| formula | space group | system | observed | method | result |
|---|---|---|---|---|---|
| orthorhombic Pb2Zr2N3F3 | Pmmm, #47 | - | - | AM05 | mean atomic volume 14.8 Å3/atom |
| cubic LaFeO3 | Pm-3m | - | LaFeO3 (orthorhombic perovskite, Pbnm, Pnma): density = 6.705 g/cm³ (powder, XRD Rietveld refinement) | DFT-PBE | ρ_calc 6.961 g/cm^3; average nearest-neighbour interatomic distance 2.095 Å; lattice parameter a 3.869 Å; average distance from the Fe site to its 6 nearest neighbors 1.934 Å |
| Ba2SnTiO6 | Amm2 | +0.5% biaxial strain in the (001) plane | - | DFT-PBEsol | calculated minimum direct band gap 2.551 eV |
| tetragonal ScAg2 | I4/mmm, #139 | - | - | DFT-PBE | (ρλ)_ab 16.26 10⁻¹⁶ Ω m²; bulk resistivity × MFP, c direction 16.25 10⁻¹⁶ Ω m² |
| HfWO4 | Cmmm | - | - | DFT-PBEsol | ρ_calc 9.975 g/cm^3; average nearest-neighbour interatomic distance 2.025 Å; lattice parameter a 6.768 Å; unit-cell edge length b 6.943 Å; lattice constant c 3.021 Å; average distance from the W site to its 6 nearest neighbors 2.034 Å |
| orthorhombic Mg2CuO3 | Immm, #71 | - | - | DFT-PBEsol | net spin moment 0.11 μ_B/atom |
| wurtzite MgTe | - | +3% uniaxial strain along [1-100], other dimensions held | - | DFT-PBEsol | average nearest-neighbour interatomic distance 2.815 Å; shortest Mg nearest-neighbour distance 2.815 Å; longest center-to-vertex distance in the Mg coordination polyhedron 2.827 Å |
| Ge5SiN8 | R-3m | +2% biaxial strain in the (10-10) plane, other dimensions held | - | HSE06@PBE | calculated band gap 3.04 eV |
| trigonal MgZnPI | P3m1, #156 | - | - | r²SCAN+D3(BJ) | calculated minimum direct band gap 1.320 eV |
| wurtzite ZnO | - | - | bulk modulus = 143 GPa (hexagonal, 293 K, polycrystal average from single-crystal data) | PBEsol+D3 | incompressibility 169 GPa |
| tetragonal NaHgCl2 | P4/mmm, #123 | - | - | PET-OMat-S (machine-learned potential) | elastic constant C44 7.17 GPa; isotropic Poisson ratio (VRH) 0.414; isotropic aggregate V_P 2.665 km/s; polycrystalline shear wave velocity 1.019 km/s; Debye temperature derived from elastic moduli 116.2 K |
| hexagonal KNaCrF6 | P63mc, #186 | - | - | PBE+U | lattice parameter a 5.755 Å; lattice constant c 9.303 Å |